Calculated properties

Sm3O3(PO4) (C2/m), temperature: 300 / Boltzmann equation in PET-OMat, on a structure that the potential relaxed and DFT didn't / coherence fraction κ_C/κ_L at room temperature (MLIP, BTE) 19.59 % / fractional four-phonon scattering rate Γ_4/Γ_tot of heat-carrying phonons at room temperature from the Boltzmann transport equation (BTE) using an ML interatomic potential 8.1 % / mean free path above which phonons carry half of the heat at room temperature (Boltzmann transport, machine-learned potential) 41.5 nm / lattice thermal conductivity along the a axis at room temperature from the Boltzmann transport equation with a machine learning interatomic potential 2.72 W m⁻¹ K⁻¹ / lattice contribution to the thermal conductivity along b at room temperature (Boltzmann transport, ML interatomic potential) 1.70 W m⁻¹ K⁻¹ / lattice thermal conductivity along the c axis at room temperature (BTE, MLIP) 2.72 W m⁻¹ K⁻¹
KGa4AlSnP6 (P3m1), temperature: 300 / Boltzmann equation in PET-MAD, on a structure that the potential relaxed and DFT didn't / coherence fraction κ_C/κ_L at room temperature (MLIP, BTE) 0.77 % / fractional four-phonon scattering rate Γ_4/Γ_tot of heat-carrying phonons at room temperature from the Boltzmann transport equation (BTE) using an ML interatomic potential 8.4 % / mean free path above which phonons carry half of the heat at room temperature (Boltzmann transport, machine-learned potential) 66.4 nm / lattice thermal conductivity along the a axis at room temperature from the Boltzmann transport equation with a machine learning interatomic potential 18.33 W m⁻¹ K⁻¹ / lattice contribution to the thermal conductivity along b at room temperature (Boltzmann transport, ML interatomic potential) 18.33 W m⁻¹ K⁻¹ / lattice thermal conductivity along the c axis at room temperature (BTE, MLIP) 3.77 W m⁻¹ K⁻¹
MgMnF4 (Cmmm), temperature: 300 / Boltzmann equation in PET-OMat, on a structure that the potential relaxed and DFT didn't / coherence fraction κ_C/κ_L at room temperature (MLIP, BTE) 3.79 % / fractional four-phonon scattering rate Γ_4/Γ_tot of heat-carrying phonons at room temperature from the Boltzmann transport equation (BTE) using an ML interatomic potential 9.5 % / mean free path above which phonons carry half of the heat at room temperature (Boltzmann transport, machine-learned potential) 14.7 nm / lattice thermal conductivity along the a axis at room temperature from the Boltzmann transport equation with a machine learning interatomic potential 7.34 W m⁻¹ K⁻¹ / lattice contribution to the thermal conductivity along b at room temperature (Boltzmann transport, ML interatomic potential) 8.71 W m⁻¹ K⁻¹ / lattice thermal conductivity along the c axis at room temperature (BTE, MLIP) 13.05 W m⁻¹ K⁻¹
LiGaAl2SnAs4 (R3m), temperature: 300 / Boltzmann equation in PET-MAD, on a structure that the potential relaxed and DFT didn't / coherence fraction κ_C/κ_L at room temperature (MLIP, BTE) 0.72 % / fractional four-phonon scattering rate Γ_4/Γ_tot of heat-carrying phonons at room temperature from the Boltzmann transport equation (BTE) using an ML interatomic potential 10.6 % / mean free path above which phonons carry half of the heat at room temperature (Boltzmann transport, machine-learned potential) 62.3 nm / lattice thermal conductivity along the a axis at room temperature from the Boltzmann transport equation with a machine learning interatomic potential 15.02 W m⁻¹ K⁻¹ / lattice contribution to the thermal conductivity along b at room temperature (Boltzmann transport, ML interatomic potential) 15.02 W m⁻¹ K⁻¹ / lattice thermal conductivity along the c axis at room temperature (BTE, MLIP) 1.88 W m⁻¹ K⁻¹